Calculated properties

aqueous conversion of [La(C2O4)(OH)(H2O)5] (distorted dodecahedral, singlet, ligand bound by 2 carboxyl O) to [La(C2O4)(OH)(H2O)3] (trigonal prismatic, singlet, ligand bound by 2 carboxyl O), balanced by liquid water; ligand, in any protonation state: oxalate
functional: ωB97M-V/SMD//B3LYP-D4 with no outer waters
remark: not checked against measurements
change in standard Gibbs free energy at 25 °C: -8.8 kJ/mol

the aqueous conversion of [TiO(C6H5O3)(OH)3]²⁻ (distorted octahedral, singlet, ligand bound by 1 carbonyl O and 1 phenolic O) to [TiO(C6H5O3)(OH)3]²⁻ (trigonal bipyramidal, singlet, ligand bound by 1 phenolic O), ligand, in any protonation state: maltolate
functional: r2SCAN-D4/SMD//B3LYP-D4 with no outer waters
remark: not checked against measurements
change in standard Gibbs free energy at 25 °C: 13.9 kJ/mol

the aqueous conversion of [In(C6H5N3)2(H2O)4]³⁺ (octahedral, singlet, ligand bound by 2 ring N, protonated at ring N ×2) to [In(C6H5N3)2(H2O)5]³⁺ (pentagonal bipyramidal, singlet, ligand bound by 2 ring N, protonated at ring N ×2), balanced by liquid water; ligand, in any protonation state: benzotriazole
functional: PBE0-D3(BJ)/SMD//B3LYP-D4 with no outer waters
remark: not checked against measurements
change in standard Gibbs free energy at 25 °C: 25.7 kJ/mol

the aqueous conversion of [Fe(C4H5NO4)(H2O)3]⁺ (distorted octahedral, sextet, ligand bound by 1 amine N and 2 carboxyl O) to [Fe(C4H5NO4)(H2O)4]⁺ (capped trigonal prismatic, sextet, ligand bound by 1 amine N and 2 carboxyl O), balanced by liquid water; ligand, in any protonation state: iminodiacetate
functional: PBE0-D3(BJ)/SMD//B3LYP-D4 with no outer waters
remark: not checked against measurements
change in standard Gibbs free energy at 25 °C: 28.1 kJ/mol

aqueous conversion of [Ga(C6H15NO3)(H2O)5]³⁺ (octahedral, singlet, ligand bound by 1 alcohol O, protonated at alcohol O ×2 and amine N) to [Ga(C6H16NO3)(OH)(H2O)4]³⁺ (octahedral, singlet, ligand bound by 1 alcohol OH, protonated at alcohol O ×2, amine N and coordinated alcohol O), balanced by liquid water; ligand, in any protonation state: triethanolamine
functional: PBE0-D3(BJ)/SMD//B3LYP-D4 with no outer waters
remark: not checked against measurements
change in standard Gibbs free energy at 25 °C: 12.6 kJ/mol

aqueous conversion of [Ti(C3H2O4)2(OH)(H2O)]⁻ (octahedral, singlet, ligand bound by 4 carboxyl O) to [Ti(C3H2O4)2(OH)]⁻ (square pyramidal, singlet, ligand bound by 4 carboxyl O), balanced by liquid water; ligand, in any protonation state: malonate
functional: PBE0-D3(BJ)/SMD//B3LYP-D4 with no outer waters
remark: not checked against measurements
change in standard Gibbs free energy at 25 °C: 7.9 kJ/mol

aqueous conversion of [CuI2(H2O)3] (square pyramidal, doublet) to [CuI2(H2O)4] (octahedral, doublet), liquid water as the balancing species
functional: r2SCAN-D4/SMD//B3LYP-D4 with no outer waters
remark: not checked against measurements
change in standard Gibbs free energy at 25 °C: 10.3 kJ/mol

aqueous conversion of [Fe(C10H13N2O8)(H2O)] (distorted octahedral, sextet, ligand bound by 2 amine N and 3 carboxyl O, protonated at carboxyl O) to [Fe(C10H13N2O8)(H2O)] (pentagonal bipyramidal, sextet, ligand bound by 2 amine N and 4 carboxyl O, protonated at carboxyl O), ligand, in any protonation state: ethylenediaminetetraacetate
functional: PBE0-D3(BJ)/SMD//B3LYP-D4 with no outer waters
remark: not checked against measurements
change in standard Gibbs free energy at 25 °C: -3.8 kJ/mol

aqueous conversion of [In(CN)(H2O)5]²⁺ (octahedral, singlet, ligand bound by 1 C) to [In(CN)(H2O)6]²⁺ (pentagonal bipyramidal, singlet, ligand bound by 1 C), balanced by liquid water; ligand, in any protonation state: cyanide
functional: r2SCAN-D4/SMD//B3LYP-D4 with no outer waters
remark: not checked against measurements
change in standard Gibbs free energy at 25 °C: 14.4 kJ/mol

aqueous conversion of [Pt(C10H12N2O8)]²⁻ (square planar, singlet, ligand bound by 2 amine N and 2 carboxyl O) to [Pt(C10H12N2O8)(H2O)]²⁻ (square planar, singlet, ligand bound by 2 amine N and 1 carboxyl O), balanced by liquid water; ligand, in any protonation state: ethylenediaminetetraacetate
functional: LC-ωPBE-D3(BJ)/SMD//B3LYP-D4 with no outer waters
remark: not checked against measurements
change in standard Gibbs free energy at 25 °C: 26.0 kJ/mol

aqueous conversion of [Pb(C3H2O4)(OH)(H2O)2]⁻ (distorted seesaw, singlet, ligand bound by 1 carboxyl O) to [Pb(C3H2O4)(OH)]⁻ (trigonal pyramidal, singlet, ligand bound by 2 carboxyl O), balanced by liquid water; ligand, in any protonation state: malonate
functional: PBE0-D3(BJ)/SMD//B3LYP-D4 with no outer waters
remark: not checked against measurements
change in standard Gibbs free energy at 25 °C: -28.5 kJ/mol

aqueous conversion of [Zn(C5H7O2)2(H2O)2] (octahedral, singlet, ligand bound by 4 carbonyl O) to [Zn(C5H7O2)2(H2O)] (trigonal bipyramidal, singlet, ligand bound by 4 carbonyl O), balanced by liquid water; ligand, in any protonation state: acetylacetonate
functional: r2SCAN-D4/SMD//B3LYP-D4 with no outer waters
remark: not checked against measurements
change in standard Gibbs free energy at 25 °C: -0.6 kJ/mol

aqueous conversion of [Ba(C10H12N2O8)(H2O)2]²⁻ (roughly dodecahedral, singlet, ligand bound by 2 amine N and 4 carboxyl O) to [Ba(C10H12N2O8)]²⁻ (pentagonal pyramidal, singlet, ligand bound by 2 amine N and 4 carboxyl O), balanced by liquid water; ligand, in any protonation state: ethylenediaminetetraacetate
functional: ωB97M-V/SMD//B3LYP-D4 with no outer waters
remark: not checked against measurements
change in standard Gibbs free energy at 25 °C: 5.2 kJ/mol

aqueous conversion of [Cu(C4H4O4)(H2O)]⁻ (distorted T-shaped, singlet, ligand bound by 2 carboxyl O) to [Cu(C4H5O4)(OH)]⁻ (linear, singlet, ligand bound by 1 carboxyl O, protonated at carboxyl O), balanced by liquid water; ligand, in any protonation state: succinate
functional: PBE0-D3(BJ)/SMD//B3LYP-D4 with no outer waters
remark: not checked against measurements
change in standard Gibbs free energy at 25 °C: -2.8 kJ/mol

aqueous conversion of [WCl(OH)4(H2O)]⁻ (octahedral, triplet) to [WOCl(OH)2(H2O)]⁻ (trigonal bipyramidal, singlet), liquid water as the balancing species
functional: r2SCAN-D4/SMD//B3LYP-D4 with no outer waters
remark: not checked against measurements
change in standard Gibbs free energy at 25 °C: 59.2 kJ/mol

the aqueous conversion of [In(C5H7O2)2(H2O)2]⁺ (octahedral, singlet, ligand bound by 4 carbonyl O) to [In(C5H7O2)2(H2O)3]⁺ (capped trigonal prismatic, singlet, ligand bound by 4 carbonyl O), balanced by liquid water; ligand, in any protonation state: acetylacetonate
functional: ωB97M-V/SMD//B3LYP-D4 with no outer waters
remark: not checked against measurements
change in standard Gibbs free energy at 25 °C: 17.5 kJ/mol

aqueous conversion of [Ca(SO4)(H2O)7] (square antiprismatic, singlet, ligand bound by 1 sulfuryl O) to [Ca(SO4)(H2O)5] (pentagonal bipyramidal, singlet, ligand bound by 2 sulfuryl O), balanced by liquid water; ligand, in any protonation state: sulfate
functional: r2SCAN-D4/SMD//B3LYP-D4 with no outer waters
remark: not checked against measurements
change in standard Gibbs free energy at 25 °C: -7.9 kJ/mol

aqueous conversion of [Cd(H3SiO4)(OH)(H2O)4] (distorted octahedral, singlet, ligand bound by 1 O, protonated at O ×3) to [Cd(H3SiO4)(OH)(H2O)3] (trigonal bipyramidal, singlet, ligand bound by 1 O, protonated at O ×3), balanced by liquid water; ligand, in any protonation state: silicate
functional: LC-ωPBE-D3(BJ)/SMD//B3LYP-D4 with no outer waters
remark: not checked against measurements
change in standard Gibbs free energy at 25 °C: -9.7 kJ/mol

aqueous conversion of [Co(H3SiO4)(OH)(H2O)4]⁺ (octahedral, singlet, ligand bound by 1 O, protonated at O ×3) to [Co(H3SiO4)(OH)(H2O)3]⁺ (trigonal bipyramidal, quintet, ligand bound by 1 O, protonated at O ×3), balanced by liquid water; ligand, in any protonation state: silicate
functional: ωB97M-V/SMD//B3LYP-D4 with no outer waters
remark: not checked against measurements
change in standard Gibbs free energy at 25 °C: 12.1 kJ/mol

the aqueous conversion of [Hf(C9H6NO)(OH)(H2O)5]²⁺ (dodecahedral, singlet, ligand bound by 1 phenolic O and 1 ring N) to [Hf(C9H7NO)(OH)2(H2O)3]²⁺ (octahedral, singlet, ligand bound by 1 phenolic O, protonated at ring N), balanced by liquid water; ligand, in any protonation state: 8-hydroxyquinolinate
functional: PBE0-D3(BJ)/SMD//B3LYP-D4 with no outer waters
remark: not checked against measurements
change in standard Gibbs free energy at 25 °C: -15.6 kJ/mol

aqueous conversion of [Co(C5H7O2)(H2O)4]²⁺ (octahedral, singlet, ligand bound by 2 carbonyl O) to [Co(C5H7O2)(H2O)4]²⁺ (octahedral, quintet, ligand bound by 2 carbonyl O), ligand, in any protonation state: acetylacetonate
functional: ωB97M-V/SMD//B3LYP-D4 with no outer waters
remark: not checked against measurements
change in standard Gibbs free energy at 25 °C: -27.2 kJ/mol

aqueous conversion of [Mg(C6H5O7)(OH)(H2O)2]²⁻ (octahedral, singlet, ligand bound by 1 alcohol OH and 2 carboxyl O, protonated at coordinated alcohol O) to [Mg(C6H5O7)(OH)(H2O)3]²⁻ (octahedral, singlet, ligand bound by 1 alcohol OH and 1 carboxyl O, protonated at coordinated alcohol O), balanced by liquid water; ligand, in any protonation state: citrate
functional: ωB97M-V/SMD//B3LYP-D4 with 12 explicit outer waters and a learned potential's vibrations
remark: not checked against measurements; unsure by about 10 kJ/mol
change in standard Gibbs free energy at 25 °C: 16.0 kJ/mol

the aqueous conversion of [Zr(C3H2O4)(OH)(H2O)4]⁺ (distorted pentagonal bipyramidal, singlet, ligand bound by 2 carboxyl O) to [Zr(C3H2O4)(OH)(H2O)5]⁺ (dodecahedral, singlet, ligand bound by 2 carboxyl O), balanced by liquid water; ligand, in any protonation state: malonate
functional: PBE0-D3(BJ)/SMD//B3LYP-D4 with no outer waters
remark: not checked against measurements
change in standard Gibbs free energy at 25 °C: 22.3 kJ/mol

aqueous conversion of [Y(C3H2O4)(OH)(H2O)4] (pentagonal bipyramidal, singlet, ligand bound by 2 carboxyl O) to [Y(C3H2O4)(OH)(H2O)5] (dodecahedral, singlet, ligand bound by 2 carboxyl O), balanced by liquid water; ligand, in any protonation state: malonate
functional: r2SCAN-D4/SMD//B3LYP-D4 with no outer waters
remark: not checked against measurements
change in standard Gibbs free energy at 25 °C: 10.0 kJ/mol

the aqueous conversion of [Hf(C6H4O2)(OH)(H2O)4]⁺ (pentagonal bipyramidal, singlet, ligand bound by 2 phenolic O) to [Hf(C6H4O2)(OH)(H2O)5]⁺ (dodecahedral, singlet, ligand bound by 2 phenolic O), balanced by liquid water; ligand, in any protonation state: catecholate
functional: PBE0-D3(BJ)/SMD//B3LYP-D4 with no outer waters
remark: not checked against measurements
change in standard Gibbs free energy at 25 °C: 31.9 kJ/mol

aqueous conversion of [Cr(C2H4NO2)(OH)(H2O)3]⁺ (octahedral, quartet, ligand bound by 1 amine N and 1 carboxyl O) to [Cr(C2H5NO2)(OH)2(H2O)3]⁺ (octahedral, quartet, ligand bound by 1 carboxyl O, protonated at amine N), balanced by liquid water; ligand, in any protonation state: glycinate
functional: r2SCAN-D4/SMD//B3LYP-D4 with no outer waters
remark: not checked against measurements
change in standard Gibbs free energy at 25 °C: 21.7 kJ/mol

aqueous conversion of [Cu(C3H5O3)(H2O)2] (distorted T-shaped, singlet, ligand bound by 1 carboxyl O, protonated at alcohol O) to [Cu(C3H5O3)(H2O)] (T-shaped, singlet, ligand bound by 1 alcohol OH and 1 carboxyl O, protonated at coordinated alcohol O), balanced by liquid water; ligand, in any protonation state: L-lactate
functional: LC-ωPBE-D3(BJ)/SMD//B3LYP-D4 with no outer waters
remark: not checked against measurements
change in standard Gibbs free energy at 25 °C: -4.5 kJ/mol

the aqueous conversion of [Sn(NH3)(H2O)4]²⁺ (roughly square pyramidal, singlet) to [Sn(NH3)(H2O)5]²⁺ (pentagonal pyramidal, singlet), balanced by liquid water
functional: LC-ωPBE-D3(BJ)/SMD//B3LYP-D4 with no outer waters
remark: not checked against measurements
change in standard Gibbs free energy at 25 °C: 7.6 kJ/mol

aqueous conversion of [Hf(H3SiO4)2(H2O)6]²⁺ (dodecahedral, singlet, ligand bound by 2 O, protonated at O ×6) to [Hf(H3SiO4)2(H2O)5]²⁺ (pentagonal bipyramidal, singlet, ligand bound by 2 O, protonated at O ×6), balanced by liquid water; ligand, in any protonation state: silicate
functional: r2SCAN-D4/SMD//B3LYP-D4 with no outer waters
remark: not checked against measurements
change in standard Gibbs free energy at 25 °C: -14.6 kJ/mol

aqueous conversion of [Ce(C6H4O2)2(C6H5O2)(OH)]³⁻ (roughly octahedral, doublet, ligand bound by 5 phenolic O, protonated at phenolic O) to [Ce(C6H4O2)3]³⁻ (octahedral, doublet, ligand bound by 6 phenolic O), balanced by liquid water; ligand, in any protonation state: catecholate
functional: ωB97M-V/SMD//B3LYP-D4 with no outer waters
remark: not checked against measurements
change in standard Gibbs free energy at 25 °C: -4.8 kJ/mol

aqueous conversion of [Zn(NO3)3(H2O)3]⁻ (octahedral, singlet, ligand bound by 3 O) to [Zn(NO3)3(H2O)]⁻ (octahedral, singlet, ligand bound by 5 O), balanced by liquid water; ligand, in any protonation state: nitrate
functional: ωB97M-V/SMD//B3LYP-D4 with no outer waters
remark: not checked against measurements
change in standard Gibbs free energy at 25 °C: -7.4 kJ/mol

aqueous conversion of [Ca(NH2OH)(OH)(H2O)6]⁺ (dodecahedral, singlet, ligand bound by 1 amine N, protonated at O on N) to [Ca(NH2OH)(OH)(H2O)4]⁺ (octahedral, singlet, ligand bound by 1 amine N, protonated at O on N), balanced by liquid water; ligand, in any protonation state: hydroxylamine
functional: r2SCAN-D4/SMD//B3LYP-D4 with no outer waters
remark: not checked against measurements
change in standard Gibbs free energy at 25 °C: -1.4 kJ/mol